Task: estimate the HSE06 + transition-state theory with a kT/h prefactor result for Si dangling bond with two Si and one O back bonds near the Si(001)/Al2O3 interface (0.6 Å into the Si from interface 2, the lower (001) face of Si against Al2O3, total charge +1, reaction: Si-H + H on an anion → bare Si + H2) (remark: one path at one site in one model; the reactants have a lower arrangement; this method missed its lab check).
Answer: log10 of the zero-point-corrected forward rate per second (at 125 °C) 9.1 and log10 of the zero-point-corrected forward rate per second (at 400 °C) 10.9

Task: estimate the HISS + transition-state theory with a kT/h prefactor result for an O vacancy near the interface of amorphous HfO2 on amorphous InGa3Zn2O8 (2.5 Å into the amorphous InGa3Zn2O8 from interface 1, total charge +1, reaction: H in the O vacancy → the vacancy + H on a nearby anion) (remark: one path at one site in one model; not checked against measurements).
Answer: log10 of the zero-point-corrected forward rate per second (at 125 °C) 1.1, log10 of the zero-point-corrected forward rate per second (at 400 °C) 6.2, log10 of the zero-point-corrected reverse rate per second (at 125 °C) 4.3 and log10 of the zero-point-corrected reverse rate per second (at 400 °C) 8.1

Q: What does HISS + transition-state theory with a kT/h prefactor give for a dangling bond on an N atom bonded to three Ga, near SiO2/polar-Al0.25Ga0.75N interfaces (1.0 Å into the Al0.25Ga0.75N from interface 2, the N face, (000-1), of Al0.25Ga0.75N against SiO2, total charge 0, reaction: N• + H2 → N-H + H) (remark: one path at one site in one model; not checked against measurements)?
A: The log10 of the zero-point-corrected forward rate per second (at 125 °C) is 7.3, the log10 of the zero-point-corrected forward rate per second (at 400 °C) is 9.8, the log10 of the zero-point-corrected reverse rate per second (at 125 °C) is -0.5 and the log10 of the zero-point-corrected reverse rate per second (at 400 °C) is 5.2.

Task: estimate the HISS + transition-state theory with a kT/h prefactor result for a Si dangling bond (backed by two Si and one Ge, a centre of the Pb family) near the interface of SiO2 on Si0.75Ge0.25(001) strained to Si (0.9 Å into the Si0.75Ge0.25 from interface 1, total charge 0, reaction: Si• + H2 → Si-H + H) (remark: one path at one site in one model; the released atom ends up bonded, not free; the same calculation in HSE06 missed its lab check).
Answer: log10 of the zero-point-corrected forward rate per second (at 125 °C) 1.3 and log10 of the zero-point-corrected forward rate per second (at 400 °C) 6.3

Task: estimate the HISS + transition-state theory with a kT/h prefactor result for a near-interface Si dangling bond with two C and one N back-bonds at nitrided SiO2 on 4H-SiC(11-20) (0.6 Å into the 4H-SiC from interface 2, total charge 0, reaction: Si• + H2O → Si-OH + H) (remark: one path at one site in one model; the bonds that change differ from those named; an end point may not be fully relaxed; the path dips below its start; the reactants have a lower arrangement; not checked against measurements).
Answer: log10 of the zero-point-corrected forward rate per second (at 125 °C) 2.3 and log10 of the zero-point-corrected forward rate per second (at 400 °C) 6.9

Task: estimate the HISS + transition-state theory with a kT/h prefactor result for a Si dangling bond (backed by one Ge, one O and one Si) near the interface of SiO2 on Si0.5Ge0.5(001) strained to Si (0.7 Å into the Si0.5Ge0.5 from interface 2, total charge 0, reaction: Si• + H2 → Si-H + H) (remark: one path at one site in one model; the released atom ends up bonded, not free; the same calculation in HSE06 missed its lab check).
Answer: log10 of the zero-point-corrected forward rate per second (at 125 °C) 6.8, log10 of the zero-point-corrected forward rate per second (at 400 °C) 9.5, log10 of the zero-point-corrected reverse rate per second (at 125 °C) 5.6 and log10 of the zero-point-corrected reverse rate per second (at 400 °C) 8.8

Q: What does r2SCAN+rVV10 + transition-state theory with a kT/h prefactor give for a near-interface Si dangling-bond defect (two Ge neighbors, one O neighbor) in HfO2/SiO2/strained Si0.75Ge0.25(001) (lattice-matched in plane to Si) (0.4 Å into the Si0.75Ge0.25 from interface 4, the lower (001) face of Si0.75Ge0.25 against SiO2, total charge 0, reaction: Si• + H2O → Si-OH + H) (remark: one path at one site in one model; the released atom ends up bonded, not free; not checked against measurements)?
A: The log10 of the zero-point-corrected forward rate per second (at 125 °C) is -6.8 and the log10 of the zero-point-corrected forward rate per second (at 400 °C) is 1.5.

Task: estimate the HISS + transition-state theory with a kT/h prefactor result for Si dangling bond with two Si and one O back bonds near the Si(001)/SiO2 interface (1.2 Å into the Si from interface 1, total charge -1, reaction: Si-H → bare Si + H in a nearby bond) (remark: one path at one site in one model; a carrier stays in the bands, so the reacting atoms have another charge; the same calculation in HSE06 missed its lab check).
Answer: log10 of the zero-point-corrected forward rate per second (at 125 °C) -26.4, log10 of the zero-point-corrected forward rate per second (at 400 °C) -10.1, log10 of the zero-point-corrected reverse rate per second (at 125 °C) 5.9 and log10 of the zero-point-corrected reverse rate per second (at 400 °C) 9.0

Task: estimate the r2SCAN + transition-state theory with a kT/h prefactor result for an O vacancy near the interface of amorphous Al2O3 on amorphous SiO2 (6.1 Å into the amorphous SiO2 from interface 1, total charge 0, reaction: among the atoms of Si-Si + H2, a step that breaks H-H and forms Si-H and Si-H) (remark: one path at one site in one model; a more direct path may be much lower; may include a change elsewhere in the stack; not checked against measurements).
Answer: log10 of the zero-point-corrected forward rate per second (at 125 °C) -0.5, log10 of the zero-point-corrected forward rate per second (at 400 °C) 5.2, log10 of the zero-point-corrected reverse rate per second (at 125 °C) -36.0 and log10 of the zero-point-corrected reverse rate per second (at 400 °C) -15.8

Q: What does HISS + transition-state theory with a kT/h prefactor give for an Si2N• center near the Si4O5N2/Si(001) interface (4.6 Å into the amorphous Si4O5N2 from interface 2, total charge 0, reaction: N-H → bare N + H on a nearby anion) (remark: one path at one site in one model; not checked against measurements)?
A: The log10 of the zero-point-corrected forward rate per second (at 125 °C) is -22.3, the log10 of the zero-point-corrected forward rate per second (at 400 °C) is -7.7, the log10 of the zero-point-corrected reverse rate per second (at 125 °C) is 7.0 and the log10 of the zero-point-corrected reverse rate per second (at 400 °C) is 9.7.

Task: estimate the HISS + transition-state theory with a kT/h prefactor result for a regular Hf-O bond near the interface of monoclinic HfO2(001) on amorphous SiO2 (0.3 Å into the monoclinic HfO2 from interface 1, total charge 0, reaction: Hf-O + HF → Hf-F + H-O) (remark: one path at one site in one model; the bonds that change differ from those named; not checked against measurements).
Answer: log10 of the zero-point-corrected forward rate per second (at 125 °C) 10.2, log10 of the zero-point-corrected forward rate per second (at 400 °C) 11.5, log10 of the zero-point-corrected reverse rate per second (at 125 °C) 8.6 and log10 of the zero-point-corrected reverse rate per second (at 400 °C) 10.6

Q: What does HISS + transition-state theory with a kT/h prefactor give for a Si dangling bond (backed by three C) near the interface of Al2O3 on 4H-SiC(0001) (0.8 Å into the 4H-SiC from interface 1, the Si face, (0001), of 4H-SiC against Al2O3, total charge 0, reaction: Si• + HF → Si-F + H) (remark: one path at one site in one model; a route with other bond changes is lower; not checked against measurements)?
A: The log10 of the zero-point-corrected forward rate per second (at 125 °C) is 0.7, the log10 of the zero-point-corrected forward rate per second (at 400 °C) is 5.9, the log10 of the zero-point-corrected reverse rate per second (at 125 °C) is 2.2 and the log10 of the zero-point-corrected reverse rate per second (at 400 °C) is 6.8.

Task: estimate the HISS + transition-state theory with a kT/h prefactor result for a near-interface Ge dangling-bond defect backed by one Ge and two Si at SiO2 on relaxed Si0.25Ge0.75(001) (1.4 Å into the Si0.25Ge0.75 from interface 1, total charge +1, reaction: Ge-H + H in a bond of the channel → bare Ge + H2) (remark: one path at one site in one model; the reactants have a lower arrangement; the same calculation in HSE06 missed its lab check).
Answer: log10 of the zero-point-corrected forward rate per second (at 125 °C) 2.1 and log10 of the zero-point-corrected forward rate per second (at 400 °C) 6.7

Task: estimate the HISS + transition-state theory with a kT/h prefactor result for an O vacancy near the interface of amorphous HfO2 on monolayer MoS2 (6.1 Å into the amorphous HfO2 from interface 1, total charge +1, reaction: H in the O vacancy → the vacancy + H on a nearby anion) (remark: one path at one site in one model; not checked against measurements).
Answer: log10 of the zero-point-corrected forward rate per second (at 125 °C) -25.1, log10 of the zero-point-corrected forward rate per second (at 400 °C) -9.3, log10 of the zero-point-corrected reverse rate per second (at 125 °C) 10.0 and log10 of the zero-point-corrected reverse rate per second (at 400 °C) 11.4

Task: estimate the HSE06 + transition-state theory with a kT/h prefactor result for an O vacancy near the interface of amorphous HfO2 on amorphous In3GaZn2O8 (1.2 Å into the amorphous In3GaZn2O8 from interface 1, total charge +1, reaction: H in the O vacancy → the vacancy + H on a nearby anion) (remark: one path at one site in one model; not checked against measurements).
Answer: log10 of the zero-point-corrected forward rate per second (at 125 °C) 2.4 and log10 of the zero-point-corrected forward rate per second (at 400 °C) 6.9

Task: estimate the r2SCAN + transition-state theory with a kT/h prefactor result for an In DB (neighbors: 2 As, 1 O) near the HfO2/InAs(001) interface (In-terminated InAs) (0.3 Å into the InAs from interface 1, the upper cation-terminated (001) face of InAs against HfO2, total charge 0, reaction: In• + H2 → In-H + H) (remark: one path at one site in one model; the released atom ends up bonded, not free; an end point may not be fully relaxed; not checked against measurements).
Answer: log10 of the zero-point-corrected forward rate per second (at 125 °C) -2.0 and log10 of the zero-point-corrected forward rate per second (at 400 °C) 4.3

Task: estimate the HSE06 + transition-state theory with a kT/h prefactor result for near-interface oxygen vacancy in a-Al2O3/a-In3GaZn2O8 (2.4 Å into the amorphous In3GaZn2O8 from interface 2, total charge +1, reaction: H in the O vacancy → the vacancy + H on a nearby anion) (remark: one path at one site in one model; may include a change elsewhere in the stack; not checked against measurements).
Answer: log10 of the zero-point-corrected forward rate per second (at 125 °C) 1.6, log10 of the zero-point-corrected forward rate per second (at 400 °C) 6.4, log10 of the zero-point-corrected reverse rate per second (at 125 °C) 0.9 and log10 of the zero-point-corrected reverse rate per second (at 400 °C) 6.0

Q: What does LC-ωPBE + transition-state theory with a kT/h prefactor give for an As DB (neighbors: 2 Ga, 1 Al) near the Al2O3/GaAs(001) interface (As-terminated GaAs) (1.0 Å into the GaAs from interface 2, the lower As-terminated (001) face of GaAs against Al2O3, total charge 0, reaction: among the atoms of As• + HF, a step that breaks As-H and Al-F and forms As-H and Al-F) (remark: one path at one site in one model; a more direct path may be much lower; the dangling bond's spin starts on another atom; an end point may not be fully relaxed; more than one step, with one saddle converged; not checked against measurements)?
A: The log10 of the zero-point-corrected forward rate per second (at 125 °C) is -10.3, the log10 of the zero-point-corrected forward rate per second (at 400 °C) is -0.6, the log10 of the zero-point-corrected reverse rate per second (at 125 °C) is 6.2 and the log10 of the zero-point-corrected reverse rate per second (at 400 °C) is 9.2.

Task: estimate the HISS + transition-state theory with a kT/h prefactor result for an unsaturated bond on a Si atom bonded to three N atoms, close to the interface of Si3N4 on the polar faces of GaN (5.1 Å into the amorphous Si3N4 from interface 2, the N face, (000-1), of GaN against Si3N4, total charge 0, reaction: Si-H + HF → Si-F + H2) (remark: one path at one site in one model; not checked against measurements).
Answer: log10 of the zero-point-corrected forward rate per second (at 125 °C) -9.3, log10 of the zero-point-corrected forward rate per second (at 400 °C) 0.0, log10 of the zero-point-corrected reverse rate per second (at 125 °C) 3.3 and log10 of the zero-point-corrected reverse rate per second (at 400 °C) 7.5

Task: estimate the r2SCAN+rVV10 + transition-state theory with a kT/h prefactor result for a regular In-O bond near the amorphous Al2O3/bixbyite In2O3(001) interface (0.3 Å into the amorphous Al2O3 from interface 1, total charge 0, reaction: In-O + H2 → In-H + H-O) (remark: one path at one site in one model; the bonds that change differ from those named; not checked against measurements).
Answer: log10 of the zero-point-corrected forward rate per second (at 125 °C) 10.7 and log10 of the zero-point-corrected forward rate per second (at 400 °C) 11.8

Q: What does RPBE + transition-state theory with a kT/h prefactor give for trivalent Si center back-bonded to two Si atoms and one O atom near the interface of Si(001)/SiO2/HfO2 (0.6 Å into the Si from interface 1, the upper (001) face of Si against SiO2, total charge 0, reaction: Si-H + HCl → Si-Cl + H2) (remark: one path at one site in one model; not checked against measurements)?
A: The log10 of the zero-point-corrected forward rate per second (at 125 °C) is -22.8 and the log10 of the zero-point-corrected forward rate per second (at 400 °C) is -8.0.

Q: What does RPBE + transition-state theory with a kT/h prefactor give for an O vacancy near the interface of amorphous SiO2 on amorphous InGaZnO4 (model 2) (1.8 Å into the amorphous SiO2 from interface 1, total charge 0, reaction: Si-Si + H2O → Si-OH + H-Si) (remark: one path at one site in one model; the bonds that change differ from those named; may include a change elsewhere in the stack; more than one step, with one saddle converged; not checked against measurements)?
A: The log10 of the zero-point-corrected forward rate per second (at 125 °C) is 6.2, the log10 of the zero-point-corrected forward rate per second (at 400 °C) is 9.2, the log10 of the zero-point-corrected reverse rate per second (at 125 °C) is -12.4 and the log10 of the zero-point-corrected reverse rate per second (at 400 °C) is -1.8.

Task: estimate the r2SCAN+rVV10 + transition-state theory with a kT/h prefactor result for an unsaturated bond on a Ga atom bonded to three N atoms, close to the interface of SiO2 on the polar faces of GaN (0.7 Å into the GaN from interface 1, the Ga face, (0001), of GaN against SiO2, total charge 0, reaction: among the atoms of Ga• + HF, a step that breaks N-Ga, Ga-F and O-H and forms Ga-H, Ga-F and Ga-O) (remark: one path at one site in one model; a more direct path may be much lower; more than one step, with one saddle converged; not checked against measurements).
Answer: log10 of the zero-point-corrected forward rate per second (at 125 °C) -6.8, log10 of the zero-point-corrected forward rate per second (at 400 °C) 1.5, log10 of the zero-point-corrected reverse rate per second (at 125 °C) 6.8 and log10 of the zero-point-corrected reverse rate per second (at 400 °C) 9.5

Task: estimate the r2SCAN+rVV10 + transition-state theory with a kT/h prefactor result for a regular In-O bond near the interface of amorphous HfO2 on amorphous InGaZn4O7 (0.7 Å into the amorphous InGaZn4O7 from interface 2, total charge 0, reaction: among the atoms of In-O + H2O, a step that breaks Zn-O, O-Hf, Hf-O, Hf-O and O-H and forms In-O, Zn-O, Hf-O and O-H) (remark: one path at one site in one model; a more direct path may be much lower; not checked against measurements).
Answer: log10 of the zero-point-corrected forward rate per second (at 125 °C) 7.6, log10 of the zero-point-corrected forward rate per second (at 400 °C) 10.0, log10 of the zero-point-corrected reverse rate per second (at 125 °C) 7.6 and log10 of the zero-point-corrected reverse rate per second (at 400 °C) 10.0